Relaxed structures from a DFT study of Hf at the Σ3 (112)[1-10] symmetric tilt grain boundary in fcc Cu

They can include metastable forms and reference structures, such as a clean host or a free molecule. Learned potentials proposed many of the starting structures, and made any amorphous part.

A periodic cell (Cu231Hf), relaxed in r2SCAN with the first 20 atoms held:
232
Lattice="5.0567 6.1932 0 -5.0567 6.1932 0 0 0 42.5377" pbc="T T T"
Cu 0 0.061 0.922
Cu -1.264 4.151 0.874
Cu 1.264 4.15 0.874
Cu -2.528 6.254 0.922
Cu 0 6.254 0.922
Cu 2.528 6.254 0.922
Cu -1.264 10.344 0.874
Cu 1.264 10.344 0.874
Cu -2.529 3.63 40.982
Cu 0 3.63 40.982
Cu 2.529 3.63 40.982
Cu 0 9.823 40.982
Cu -3.793 5.758 41.424
Cu -1.264 5.758 41.424
Cu 1.264 5.758 41.424
Cu 3.793 5.758 41.424
Cu -1.264 1.926 42.401
Cu 1.264 1.926 42.401
Cu -1.264 8.119 42.401
Cu 1.264 8.119 42.401
Cu 0.001 2.323 2.019
Cu -2.527 8.517 2.018
Cu 0.001 8.517 2.018
Cu 2.53 8.517 2.018
Cu -3.791 6.568 2.948
Cu -1.263 6.568 2.949
Cu 1.265 6.568 2.949
Cu 3.794 6.568 2.948
Cu -2.526 4.483 3.231
Cu 0.003 4.483 3.232
Cu 2.531 4.483 3.232
Cu 0.003 10.677 3.232
Cu -1.262 2.515 4.197
Cu 1.266 2.514 4.197
Cu -1.262 8.708 4.197
Cu 1.266 8.708 4.197
Cu 0.001 0.459 5.014
Cu -2.527 6.652 5.015
Cu 0.001 6.652 5.016
Cu 2.529 6.652 5.015
Cu -1.264 4.588 5.541
Cu 1.264 4.587 5.541
Cu -1.264 10.78 5.542
Cu 1.265 10.78 5.541
Cu 0 2.548 6.377
Cu -2.528 8.741 6.377
Cu 0 8.741 6.377
Cu 2.528 8.741 6.377
Cu -3.794 6.666 7.135
Cu -1.266 6.668 7.136
Cu 1.263 6.666 7.136
Cu 3.791 6.667 7.136
Cu -2.531 4.605 7.779
Cu -0.004 4.605 7.779
Cu 2.525 4.605 7.778
Cu -0.003 10.798 7.779
Cu -1.267 2.548 8.556
Cu 1.261 2.547 8.555
Cu -1.267 8.742 8.556
Cu 1.261 8.74 8.555
Cu -0.004 0.477 9.292
Cu -2.533 6.671 9.291
Cu -0.004 6.671 9.291
Cu 2.524 6.67 9.292
Cu -1.27 4.608 9.985
Cu 1.259 4.608 9.983
Cu -1.269 10.802 9.983
Cu 1.259 10.801 9.982
Cu -0.005 2.546 10.735
Cu -2.534 8.739 10.736
Cu -0.005 8.739 10.736
Cu 2.523 8.739 10.735
Cu -3.798 6.671 11.463
Cu -1.27 6.671 11.461
Cu 1.258 6.671 11.463
Cu 3.786 6.673 11.464
Cu -2.536 4.607 12.174
Cu -0.007 4.607 12.174
Cu 2.521 4.608 12.173
Cu -0.007 10.802 12.174
Cu -1.272 2.544 12.917
Cu 1.255 2.543 12.918
Cu -1.272 8.736 12.919
Cu 1.257 8.736 12.918
Cu -0.009 0.479 13.64
Cu -2.537 6.671 13.637
Cu -0.009 6.671 13.637
Cu 2.52 6.672 13.64
Cu -1.274 4.606 14.36
Cu 1.253 4.607 14.357
Cu -1.274 10.796 14.357
Cu 1.256 10.801 14.357
Cu -0.012 2.542 15.106
Cu -2.543 8.735 15.103
Cu -0.006 8.735 15.103
Cu 2.52 8.736 15.106
Cu -3.805 6.678 15.813
Cu -1.275 6.669 15.81
Cu 1.255 6.678 15.813
Cu 3.782 6.657 15.817
Cu -2.546 4.602 16.542
Cu -0.006 4.602 16.542
Cu 2.501 4.605 16.536
Cu 0.004 10.798 16.537
Cu -1.277 2.506 17.28
Cu 1.254 2.549 17.31
Cu -1.277 8.728 17.271
Cu 1.249 8.742 17.311
Cu 0.001 0.478 17.998
Cu -2.546 6.657 17.974
Cu -0.009 6.657 17.974
Cu 2.501 6.671 17.997
Cu -1.278 10.811 18.641
Cu -1.278 4.518 18.671
Cu 1.253 4.614 18.795
Cu 1.247 10.807 18.796
Cu -0.007 2.545 19.513
Cu -2.499 8.725 19.503
Cu -0.056 8.724 19.504
Cu 2.509 8.738 19.513
Cu -1.278 6.461 20.054
Cu 3.779 6.686 20.119
Cu -3.783 6.735 20.168
Cu 1.227 6.734 20.167
Cu -1.276 10.428 20.968
Cu -1.277 3.973 21.102
Cu 1.304 3.848 21.185
Cu 1.198 10.04 21.186
Cu -2.584 5.821 22.043
Cu 0.027 5.822 22.042
Cu 2.51 5.934 22.063
Hf -1.282 8.12 22.108
Cu -0.011 12.129 22.064
Cu -1.28 1.843 22.39
Cu 1.182 1.781 22.566
Cu 1.315 7.974 22.565
Cu -2.524 3.803 23.379
Cu -0.034 3.804 23.377
Cu 2.492 3.881 23.389
Cu 0.008 10.074 23.388
Cu -1.279 5.908 24.137
Cu -3.789 5.93 24.173
Cu 1.231 5.929 24.173
Cu 3.778 5.93 24.156
Cu -2.532 7.993 24.75
Cu -0.03 1.779 24.79
Cu -0.023 7.993 24.751
Cu 2.53 7.972 24.79
Cu -1.277 3.83 25.573
Cu 1.243 3.831 25.564
Cu -1.277 10.036 25.553
Cu 1.259 10.025 25.564
Cu -2.535 5.899 26.301
Cu -0.019 5.898 26.301
Cu 2.511 5.892 26.3
Cu -0.008 12.085 26.3
Cu -1.276 1.751 26.997
Cu 1.253 1.759 26.985
Cu -1.276 7.954 26.97
Cu 1.253 7.952 26.985
Cu -2.541 3.812 27.74
Cu -0.01 3.811 27.74
Cu 2.521 3.809 27.736
Cu -0.014 10.002 27.735
Cu -3.803 5.87 28.466
Cu -1.274 5.872 28.467
Cu 1.254 5.87 28.466
Cu 3.782 5.867 28.466
Cu -0.01 1.733 29.179
Cu -2.537 7.926 29.171
Cu -0.01 7.927 29.172
Cu 2.519 7.927 29.179
Cu -1.273 3.788 29.913
Cu 1.257 3.788 29.914
Cu -1.273 9.98 29.918
Cu 1.254 9.982 29.914
Cu -2.536 5.845 30.641
Cu -0.009 5.845 30.641
Cu 2.52 5.846 30.639
Cu -0.008 12.039 30.639
Cu -1.272 1.709 31.36
Cu 1.258 1.709 31.356
Cu -1.271 7.901 31.357
Cu 1.255 7.902 31.356
Cu -2.535 3.764 32.093
Cu -0.007 3.764 32.094
Cu 2.521 3.765 32.096
Cu -0.007 9.958 32.096
Cu -3.799 5.819 32.816
Cu -1.27 5.819 32.82
Cu 1.258 5.82 32.816
Cu 3.786 5.82 32.816
Cu -0.004 1.685 33.533
Cu -2.534 7.878 33.533
Cu -0.005 7.879 33.533
Cu 2.522 7.878 33.533
Cu -1.269 3.74 34.28
Cu 1.259 3.74 34.281
Cu -1.269 9.934 34.28
Cu 1.261 9.934 34.281
Cu -2.533 5.796 34.992
Cu -0.003 5.796 34.992
Cu 2.525 5.796 34.992
Cu -0.004 11.989 34.992
Cu -1.268 1.663 35.704
Cu 1.261 1.663 35.705
Cu -1.267 7.856 35.704
Cu 1.261 7.856 35.705
Cu -2.531 3.717 36.478
Cu -0.003 3.717 36.478
Cu 2.525 3.717 36.477
Cu -0.002 9.91 36.477
Cu -3.795 5.769 37.161
Cu -1.266 5.769 37.16
Cu 1.263 5.769 37.161
Cu 3.791 5.769 37.162
Cu -0.001 1.64 37.867
Cu -2.529 7.833 37.868
Cu -0.001 7.834 37.867
Cu 2.527 7.834 37.867
Cu -1.265 3.691 38.696
Cu 1.264 3.691 38.695
Cu -1.265 9.884 38.694
Cu 1.264 9.884 38.695
Cu -2.528 5.738 39.312
Cu 0 5.738 39.312
Cu 2.528 5.738 39.313
Cu 0 11.931 39.313
Cu -1.263 1.615 40.018
Cu 1.265 1.615 40.018
Cu -1.263 7.808 40.019
Cu 1.265 7.808 40.018

A periodic cell (Cu231Hf), relaxed in r2SCAN with the first 20 atoms held:
232
Lattice="5.0567 6.1932 0 -5.0567 6.1932 0 0 0 42.5377" pbc="T T T"
Cu 0 0.061 0.922
Cu -1.264 4.151 0.874
Cu 1.264 4.15 0.874
Cu -2.528 6.254 0.922
Cu 0 6.254 0.922
Cu 2.528 6.254 0.922
Cu -1.264 10.344 0.874
Cu 1.264 10.344 0.874
Cu -2.529 3.63 40.982
Cu 0 3.63 40.982
Cu 2.529 3.63 40.982
Cu 0 9.823 40.982
Cu -3.793 5.758 41.424
Cu -1.264 5.758 41.424
Cu 1.264 5.758 41.424
Cu 3.793 5.758 41.424
Cu -1.264 1.926 42.401
Cu 1.264 1.926 42.401
Cu -1.264 8.119 42.401
Cu 1.264 8.119 42.401
Cu 0.001 2.329 2.022
Cu -2.527 8.522 2.02
Cu 0.001 8.523 2.022
Cu 2.53 8.522 2.021
Cu -3.791 6.582 2.956
Cu -1.263 6.583 2.956
Cu 1.266 6.583 2.955
Cu 3.794 6.583 2.955
Cu -2.526 4.498 3.227
Cu 0.003 4.498 3.229
Cu 2.531 4.498 3.228
Cu 0.003 10.691 3.229
Cu -1.263 2.539 4.203
Cu 1.267 2.539 4.202
Cu -1.263 8.732 4.203
Cu 1.267 8.732 4.203
Cu 0.001 0.492 5.025
Cu -2.527 6.685 5.026
Cu 0.001 6.685 5.025
Cu 2.53 6.685 5.025
Cu -1.265 4.621 5.543
Cu 1.265 4.621 5.543
Cu -1.264 10.814 5.543
Cu 1.265 10.815 5.543
Cu 0 2.588 6.385
Cu -2.528 8.782 6.388
Cu -0.001 8.781 6.385
Cu 2.528 8.782 6.387
Cu -3.794 6.712 7.148
Cu -1.265 6.711 7.148
Cu 1.263 6.711 7.148
Cu 3.791 6.712 7.148
Cu -2.531 4.651 7.788
Cu -0.003 4.652 7.786
Cu 2.525 4.652 7.787
Cu -0.003 10.845 7.786
Cu -1.266 2.598 8.568
Cu 1.26 2.599 8.57
Cu -1.267 8.792 8.57
Cu 1.259 8.792 8.568
Cu -0.004 0.531 9.307
Cu -2.533 6.724 9.305
Cu -0.004 6.725 9.307
Cu 2.524 6.725 9.308
Cu -3.799 4.665 9.997
Cu -1.269 4.665 9.997
Cu 1.258 4.666 9.996
Cu 3.787 4.666 9.996
Cu 2.523 8.8 10.745
Cu -0.006 2.607 10.755
Cu -2.534 8.799 10.753
Cu -0.006 8.8 10.755
Cu -3.8 6.737 11.482
Cu -1.271 6.737 11.481
Cu 1.258 6.737 11.484
Cu 3.786 6.736 11.484
Cu -2.536 4.675 12.186
Cu -0.005 4.675 12.192
Cu 2.52 4.673 12.19
Cu -0.01 10.868 12.192
Cu -1.278 2.614 12.935
Cu 1.255 2.614 12.944
Cu -1.272 8.808 12.943
Cu 1.262 8.807 12.935
Cu -0.012 0.552 13.664
Cu -2.538 6.746 13.659
Cu -0.006 6.745 13.664
Cu 2.519 6.739 13.666
Cu -3.802 4.683 14.368
Cu -1.275 4.683 14.369
Cu 1.257 4.683 14.386
Cu 3.779 4.683 14.386
Cu -0.023 2.624 15.126
Cu -2.539 8.814 15.134
Cu 0.002 8.817 15.125
Cu 2.518 8.8 15.135
Cu -3.804 6.758 15.837
Cu -1.276 6.757 15.836
Cu 1.249 6.756 15.856
Cu 3.784 6.757 15.856
Cu -2.541 4.664 16.53
Cu -0.025 4.697 16.552
Cu 2.516 4.698 16.576
Cu 0 10.89 16.552
Cu 1.241 2.642 17.321
Cu -1.265 8.835 17.32
Cu -1.285 2.618 17.362
Cu 1.26 8.811 17.36
Cu 0.005 0.607 18.027
Cu -2.542 6.705 18.001
Cu -0.032 6.8 18.027
Cu 2.515 6.766 18.034
Cu -3.789 4.643 18.719
Cu -1.296 4.644 18.72
Cu 1.203 4.712 18.728
Cu 3.825 4.714 18.728
Cu -0.089 2.648 19.716
Hf -2.539 8.773 19.744
Cu 0.066 8.84 19.712
Cu 2.517 8.828 19.694
Cu -3.885 6.588 20.173
Cu -1.195 6.59 20.173
Cu 1.271 6.714 20.182
Cu 3.76 6.714 20.182
Cu -1.297 4.318 21.165
Cu 1.197 4.393 21.171
Cu 1.27 10.51 21.165
Cu -1.222 10.586 21.172
Cu -1.29 2.115 22.191
Cu 1.228 2.128 22.195
Cu -2.542 6.226 22.198
Cu 2.514 6.211 22.229
Cu -1.257 8.32 22.199
Cu 1.26 8.307 22.193
Cu -0.008 0.039 22.253
Cu -0.019 6.229 22.252
Cu 2.514 3.948 23.307
Cu -2.543 3.957 23.335
Cu -0.029 3.953 23.337
Cu 0 10.148 23.338
Cu -3.801 5.903 24.264
Cu -1.285 5.903 24.264
Cu 1.249 5.893 24.264
Cu 3.778 5.894 24.264
Cu -0.019 1.79 24.564
Cu -2.544 7.985 24.554
Cu -0.011 7.984 24.565
Cu 2.513 7.982 24.552
Cu -1.28 3.757 25.521
Cu 1.252 3.756 25.512
Cu -1.282 9.95 25.512
Cu 1.25 9.95 25.522
Cu -2.542 5.806 26.339
Cu -0.014 5.808 26.336
Cu 2.514 5.812 26.333
Cu -0.014 12.001 26.336
Cu -1.279 1.678 26.869
Cu 1.251 1.679 26.866
Cu -1.277 7.872 26.867
Cu 1.253 7.871 26.869
Cu -2.541 3.711 27.704
Cu -0.011 3.714 27.7
Cu 2.516 3.714 27.699
Cu -0.014 9.906 27.7
Cu -3.803 5.783 28.462
Cu -1.276 5.783 28.462
Cu 1.254 5.783 28.459
Cu 3.78 5.783 28.459
Cu -0.01 1.651 29.105
Cu -2.538 7.845 29.107
Cu -0.009 7.844 29.105
Cu 2.519 7.842 29.111
Cu -1.273 3.704 29.885
Cu 1.254 3.704 29.884
Cu -1.274 9.897 29.884
Cu 1.254 9.897 29.884
Cu -2.537 5.771 30.624
Cu -0.008 5.771 30.619
Cu 2.519 5.769 30.622
Cu -0.01 11.964 30.619
Cu -1.271 1.638 31.315
Cu 1.256 1.638 31.313
Cu -1.271 7.831 31.313
Cu 1.256 7.831 31.315
Cu -2.536 3.697 32.069
Cu -0.007 3.698 32.069
Cu 2.521 3.696 32.069
Cu -0.007 9.891 32.069
Cu -3.8 5.76 32.796
Cu -1.269 5.759 32.797
Cu 1.258 5.76 32.797
Cu 3.786 5.76 32.797
Cu -0.005 1.629 33.504
Cu -2.534 7.822 33.503
Cu -0.005 7.823 33.504
Cu 2.523 7.822 33.504
Cu -1.269 3.689 34.259
Cu 1.259 3.689 34.259
Cu -1.269 9.883 34.259
Cu 1.259 9.882 34.259
Cu -2.532 5.75 34.973
Cu -0.004 5.751 34.976
Cu 2.524 5.751 34.975
Cu -0.005 11.944 34.976
Cu -1.268 1.622 35.686
Cu 1.261 1.622 35.686
Cu -1.268 7.815 35.686
Cu 1.261 7.815 35.686
Cu -2.531 3.682 36.462
Cu -0.003 3.683 36.461
Cu 2.526 3.683 36.461
Cu -0.003 9.875 36.461
Cu -3.794 5.739 37.149
Cu -1.267 5.739 37.149
Cu 1.263 5.739 37.15
Cu 3.79 5.739 37.15
Cu -0.001 1.616 37.857
Cu -2.529 7.809 37.857
Cu -0.001 7.809 37.857
Cu 2.527 7.808 37.857
Cu -1.265 3.673 38.684
Cu 1.264 3.673 38.684
Cu -1.265 9.866 38.684
Cu 1.264 9.866 38.684
Cu -2.529 5.724 39.309
Cu 0 5.724 39.308
Cu 2.528 5.724 39.309
Cu 0 11.918 39.308
Cu -1.263 1.608 40.015
Cu 1.265 1.608 40.015
Cu -1.263 7.801 40.015
Cu 1.265 7.801 40.015

A periodic cell (Cu231Hf), relaxed in r2SCAN with the first 20 atoms held:
232
Lattice="5.0567 6.1932 0 -5.0567 6.1932 0 0 0 42.5377" pbc="T T T"
Cu 0 0.061 0.922
Cu -1.264 4.151 0.874
Cu 1.264 4.15 0.874
Cu -2.528 6.254 0.922
Cu 0 6.254 0.922
Cu 2.528 6.254 0.922
Cu -1.264 10.344 0.874
Cu 1.264 10.344 0.874
Cu -2.529 3.63 40.982
Cu 0 3.63 40.982
Cu 2.529 3.63 40.982
Cu 0 9.823 40.982
Cu -3.793 5.758 41.424
Cu -1.264 5.758 41.424
Cu 1.264 5.758 41.424
Cu 3.793 5.758 41.424
Cu -1.264 1.926 42.401
Cu 1.264 1.926 42.401
Cu -1.264 8.119 42.401
Cu 1.264 8.119 42.401
Cu 0.001 2.326 2.021
Cu -2.527 8.52 2.021
Cu 0.001 8.519 2.021
Cu 2.53 8.519 2.021
Cu -3.791 6.575 2.953
Cu -1.263 6.574 2.953
Cu 1.265 6.574 2.952
Cu 3.795 6.574 2.952
Cu -2.526 4.489 3.234
Cu 0.003 4.489 3.234
Cu 2.531 4.489 3.234
Cu 0.003 10.682 3.234
Cu -1.262 2.524 4.203
Cu 1.267 2.524 4.203
Cu -1.261 8.718 4.203
Cu 1.267 8.717 4.203
Cu 0.002 0.471 5.022
Cu -2.527 6.664 5.022
Cu 0.001 6.664 5.022
Cu 2.53 6.664 5.021
Cu -1.263 4.6 5.547
Cu 1.265 4.6 5.548
Cu -1.263 10.793 5.548
Cu 1.265 10.793 5.547
Cu 0 2.563 6.386
Cu -2.528 8.756 6.385
Cu 0.001 8.756 6.386
Cu 2.529 8.756 6.385
Cu -3.793 6.684 7.146
Cu -1.265 6.683 7.146
Cu 1.264 6.683 7.145
Cu 3.792 6.684 7.145
Cu -2.531 4.622 7.787
Cu -0.003 4.622 7.789
Cu 2.526 4.622 7.788
Cu -0.002 10.816 7.789
Cu -1.267 2.567 8.568
Cu 1.262 2.567 8.567
Cu -1.266 8.76 8.567
Cu 1.262 8.76 8.568
Cu -0.004 0.498 9.304
Cu -2.532 6.692 9.305
Cu -0.003 6.691 9.304
Cu 2.525 6.692 9.305
Cu -1.27 4.63 9.995
Cu 1.26 4.63 9.995
Cu -1.269 10.823 9.995
Cu 1.261 10.823 9.995
Cu -0.004 2.569 10.751
Cu -2.533 8.763 10.752
Cu -0.005 8.762 10.751
Cu 2.524 8.762 10.752
Cu -3.799 6.698 11.478
Cu -1.269 6.698 11.479
Cu 1.259 6.698 11.48
Cu 3.787 6.698 11.48
Cu -2.535 4.634 12.187
Cu -0.007 4.633 12.184
Cu 2.522 4.634 12.186
Cu -0.006 10.827 12.184
Cu -1.271 2.572 12.941
Cu 1.257 2.572 12.941
Cu -1.271 8.765 12.942
Cu 1.257 8.765 12.941
Cu -0.008 0.508 13.657
Cu -2.536 6.702 13.656
Cu -0.008 6.702 13.657
Cu 2.521 6.703 13.661
Cu -1.273 4.636 14.368
Cu 1.253 4.637 14.367
Cu 3.786 4.637 14.367
Cu 1.256 10.829 14.368
Cu -0.01 2.573 15.142
Cu -2.537 8.768 15.14
Cu -0.008 8.766 15.142
Cu 2.519 8.768 15.141
Cu -3.802 6.709 15.83
Cu -1.275 6.709 15.83
Cu 1.254 6.709 15.836
Cu 3.783 6.71 15.836
Cu -2.539 4.639 16.543
Cu -0.015 4.637 16.54
Cu 2.518 4.641 16.534
Cu -0.006 10.831 16.54
Cu -1.279 2.578 17.365
Cu 1.251 2.58 17.357
Cu -1.275 8.773 17.357
Cu 1.256 8.771 17.364
Cu -0.007 0.525 17.992
Cu -2.54 6.721 17.99
Cu -0.016 6.719 17.992
Cu 2.517 6.725 18.001
Cu -1.279 4.633 18.709
Cu 1.251 4.647 18.685
Cu 3.781 4.647 18.686
Cu 1.255 10.825 18.709
Cu -0.01 2.612 19.645
Cu -2.541 8.818 19.638
Cu -0.015 8.805 19.646
Cu 2.516 8.812 19.682
Cu -3.796 6.648 20.108
Cu -1.286 6.649 20.109
Cu 1.24 6.692 20.115
Cu 3.792 6.692 20.116
Cu -1.269 4.302 21.114
Cu 1.237 4.364 21.061
Cu 1.245 10.494 21.113
Cu -1.26 10.555 21.061
Cu 1.258 2.113 21.943
Cu -1.281 8.305 21.947
Cu -1.269 2.084 22.103
Cu 2.516 6.22 22.14
Cu 1.245 8.277 22.104
Cu -2.542 6.158 22.183
Cu -0.027 6.183 22.18
Cu 0.002 12.377 22.18
Cu 2.516 3.989 23.173
Cu 0.041 3.811 23.279
Cu -2.541 3.861 23.275
Cu -0.067 10.005 23.28
Cu -3.863 5.713 24.206
Cu -1.22 5.715 24.205
Cu 1.266 5.836 24.197
Cu 3.763 5.838 24.197
Hf -2.545 7.926 24.42
Cu 2.514 7.93 24.518
Cu -0.094 1.707 24.604
Cu 0.065 7.9 24.602
Cu -1.292 3.699 25.524
Cu 1.22 3.782 25.521
Cu 1.264 9.891 25.525
Cu -1.248 9.976 25.521
Cu -2.542 5.793 26.302
Cu -0.026 5.846 26.311
Cu 2.514 5.83 26.299
Cu -0.001 12.04 26.31
Cu -1.291 1.683 26.913
Cu 1.244 1.706 26.913
Cu -1.271 7.899 26.913
Cu 1.263 7.876 26.913
Cu -2.541 3.728 27.722
Cu -0.022 3.744 27.707
Cu 2.516 3.749 27.692
Cu -0.004 9.938 27.707
Cu 1.248 5.807 28.447
Cu 3.784 5.807 28.447
Cu -3.802 5.812 28.454
Cu -1.278 5.811 28.454
Cu -0.018 1.678 29.138
Cu -2.539 7.87 29.123
Cu -0.004 7.872 29.138
Cu 2.518 7.86 29.139
Cu -1.274 3.734 29.893
Cu 1.257 3.732 29.885
Cu -1.278 9.925 29.885
Cu 1.253 9.928 29.893
Cu -2.538 5.798 30.622
Cu -0.008 5.796 30.622
Cu 2.519 5.792 30.62
Cu -0.01 11.99 30.621
Cu -1.276 1.663 31.333
Cu 1.257 1.663 31.323
Cu -1.273 7.857 31.324
Cu 1.259 7.857 31.333
Cu -2.536 3.723 32.074
Cu -0.006 3.723 32.073
Cu 2.52 3.721 32.077
Cu -0.009 9.916 32.073
Cu -3.799 5.782 32.8
Cu -1.272 5.782 32.801
Cu 1.257 5.782 32.798
Cu 3.785 5.782 32.798
Cu -0.005 1.651 33.51
Cu -2.534 7.843 33.512
Cu -0.007 7.844 33.51
Cu 2.522 7.844 33.518
Cu -1.27 3.709 34.264
Cu 1.258 3.709 34.265
Cu -1.269 9.903 34.265
Cu 1.259 9.902 34.263
Cu -2.533 5.768 34.981
Cu -0.005 5.768 34.978
Cu 2.524 5.769 34.977
Cu -0.005 11.961 34.977
Cu -1.266 1.638 35.691
Cu 1.26 1.639 35.69
Cu -1.268 7.832 35.691
Cu 1.259 7.831 35.692
Cu -2.532 3.696 36.465
Cu -0.004 3.696 36.466
Cu 2.525 3.696 36.465
Cu -0.002 9.89 36.466
Cu -3.796 5.751 37.152
Cu -1.266 5.751 37.152
Cu 1.262 5.751 37.152
Cu 3.79 5.751 37.152
Cu -0.001 1.626 37.861
Cu -2.53 7.819 37.859
Cu -0.002 7.819 37.861
Cu 2.527 7.819 37.859
Cu -1.266 3.68 38.688
Cu 1.263 3.68 38.687
Cu -1.265 9.873 38.687
Cu 1.264 9.874 38.688
Cu -2.529 5.73 39.308
Cu 0 5.73 39.31
Cu 2.528 5.73 39.31
Cu -0.001 11.923 39.31
Cu -1.264 1.611 40.015
Cu 1.266 1.611 40.016
Cu -1.264 7.804 40.016
Cu 1.265 7.804 40.015
